Calculations on the band of the C-H stretch of CH3 bonded to N (the 3rd highest in wavenumber of 3 such; one mode per cell) at the reacting site after the step SiMe3(NMe2) → SiMe3* + NMe2* on clean (-111) facet of m-HfO<sub>2</sub> (1.3 nm² cell) with r2SCAN+rVV10 (remark: the product may have lower forms) yield a mean length of the stretching bonds of 1.119 Å and a Cartesian force constant between the bond's two atoms (along the bond) of 23.7 eV/Å². Calculations on the reaction TaCl5 → TaCl2* + Cl* + Cl* + Cl* (in which further bonds part too) on bare Mo(110) slab (1.12 nm² cell, gas at 10 Pa) with transition-state theory on rev-vdW-DF2//r2SCAN+rVV10 (remark: this method missed its lab check on sticking probabilities; a higher saddle may lie on the way; an upper limit; no saddle was found) yield a log10 of the reaction probability per collision (250 °C) of 0.0. With DFT (r2SCAN), we obtain for a Zn atom (bonded to 5 O; to 4 O without the defect; 3.09 Å from the defect) at interstitial H (charge -1; as a hydroxyl; nearest metals Ga at 2.5 Å, Ga at 2.5 Å, Ga at 2.8 Å, Ga at 2.9 Å and In at 3.0 Å) in amorphous-phase InGaZnO<sub>4</sub> (remark: not checked against measurements; a learned potential made the glass; metals trap two of the electrons, and in HSE06 such forms are almost never as stable as charge +1; includes a lasting rearrangement of the glass; without the cell's charged background, about 0.2 eV higher per unit of positive charge; with the core hole its sign may differ) an initial-state Zn 1s binding-energy shift (relative to its element's mean in the defect-free film) of -0.27 eV and an initial-state Zn 1s binding-energy shift (relative to the same atom without the defect) of -0.17 eV. Calculations on the reaction Cd* + F* + SiCl4(g) → CdCl* + SiFCl3(g) at a top Cd atom (originally bonded to 7 F) on CdF<sub>2</sub> surface with (111) orientation (1.50 nm² cell) with rev-vdW-DF2//r2SCAN+rVV10 (remark: not checked against measurements) yield a reaction energy of the ligand's uptake of -1.21 eV. With r2SCAN on r2SCAN+rVV10 geometries, we obtain for reacted MeSO3H (split into CH4O2S (with no bond to the surface) and O (on Si)) on OH/H-terminated Si(100)-(2×1) (one of each per dimer, all OH on the same side of the dimer row) (coverage 0.85 per nm²) (remark: other products may be lower) a shift of the vacuum level by the adsorbate (relative to the adsorbate-free surface) of 0.27 eV. Calculations on (001)-oriented polar orthorhombic ZrO<sub>2</sub> (space group Pca2_1) between short-circuited (110)-oriented molybdenum electrodes (6 cation planes thick, bcc Mo strained to fit the film, abrupt single-domain model, polarization counted from cubic fluorite) with TASK on r2SCAN+rVV10 geometries (remark: not checked against measurements; the film is so thin that its interfaces distort its middle) yield an out-of-plane electric field in the film (negative if it opposes the polarization) of -0.8 MV/cm. With DFT (r2SCAN), we obtain for the W-terminated WC-type WC(0001) / fcc Rh(111) junction (listed from the bottom up, matched at 13:16 surface cells, strained by up to 1.2%, each crystal's close-packed rows turned from the last one's by 14°) (remark: an idealized interface; a lower structure may exist) a net Bader charge per area of the lower WC of 5.4 e/nm² and a net Bader charge per area of the upper Rh of -5.4 e/nm². With HSE06-D3(BJ)//r2SCAN+rVV10, we obtain for the reaction Co(CO)3(NO) → Co(CO)2(NO)* + CO on amorphous Si3N4 with 4.3 NH2 and 4.3 NH per nm² (1.16 nm² cell) (remark: r2SCAN+rVV10 missed its lab check on barriers; its edge-sharing tetrahedra may be unusually reactive; its electronic state is in doubt; one patch of a glass that a learned potential made; the slab has a lower form) a transition-state energy (relative to the separated reactants) of 0.39 eV. Calculations on one Ar atom in amorphous SiBCN with 8% H (modelled as Si28B24N54C8H10) (at one cell's bottleneck, in a ring of 8 Si, 3 B and 11 N atoms, centred 1.98 Å from the nearest atom of the undisturbed glass, closest contact Ar to H 2.27 Å) with r2SCAN+rVV10 (remark: not checked against measurements; the glass is a bond-switching model) yield a barrier to permeation (highest point of the easiest path through the glass, relative to the free gas) of 1.52 eV and a zero-point correction to the barrier to permeation of 0.03 eV. With hybrid DFT (HSE06), we obtain for a Si dangling bond (backed by three Si) with added OH near the interface of Al2O3 on Si(001) (0.9 Å into the Si from interface 1, the upper (001) face of Si against Al2O3) (remark: one site in one model; shallow levels aren't counted; a lower structure may be missing; the passivant also bonds to other atoms) a stable charge across the gap of Si of 0.00 e. Calculations on W on Ga's site near the interface of amorphous SiO2 on amorphous InGaZnO4 (model 2) (4.0 Å into the amorphous InGaZnO4 from interface 1) with hybrid DFT (HSE06) (remark: one site in one model; shallow levels aren't counted; includes a wider rearrangement of the stack) yield a stable charge across the gap of amorphous InGaZnO4 of 3 e. With rev-vdW-DF2//r2SCAN+rVV10, we obtain for the etch step (*O)3Si(CH3) + H2O(g) → (*O)2Si(CH3)(OH) + *OH (H2O breaking the Si-O back bond) on amorphous SiO2 with 4.1 Si-CH3 per nm² (at the Si that starts bonded to O at 1.62, O at 1.64, O at 1.67 and C at 1.85 Å, whose 1.62 Å bond breaks, 1.45 nm² cell) (remark: not checked against measurements; may include the release of crowding strain; one patch of a glass that a learned potential made; one site of one small amorphous model) a reaction energy (from the separated reactants to the product) of 0.27 eV.